Simulation summary

[r²SCAN] V4CrS4 in I4/m: heat of formation = -0.92 eV atom⁻¹
[r²SCAN] Mg2HgS2Te in Cmc21: heat of formation = -1.05 eV atom⁻¹